Simulation summary

formula	symmetry	functional	distance to the next valence band [eV]
NaV₃O₆(SO₄)₂	R32, rhombohedral	r²SCAN	0.37